At the r2SCAN level, CaAuGa4 in Cmcm shows a heat of formation of -0.4 eV per atom.
According to r2SCAN, Ni14IrGa in No. 38 has a heat of formation of 0.0 eV per atom.